Q: What does r²SCAN+rVV10 give for the reaction BuCN → C5H8N* + H* (by C-H scission, with the H going to the surface's N; BuCN = pentanenitrile) on bare TiN(100) (1.16 nm² cell)?
A: The Bader charge of the reacting Ti atom at the transition state is 1.83 e, the Bader charge of the reacting N atom at the transition state is -1.73 e, the Bader charge of the reacting C atom at the transition state is -0.13 e and the Bader charge of the reacting H atom at the transition state is 0.31 e.

Q: What does r²SCAN+rVV10 give for the reaction MoOCl4 → MoOCl3* + Cl* on a-TiO₂ with a surface OH coverage of 4.1 per nm² (1.46 nm² supercell) (remark: one patch of a glass that a learned potential made)?
A: The Bader charge of the reacting Ti atom at the transition state is 2.34 e, the Bader charge of the reacting O atom at the transition state is -1.18 e, the Bader charge of the reacting Mo atom at the transition state is 2.47 e and the Bader charge of the reacting Cl atom at the transition state is -0.65 e.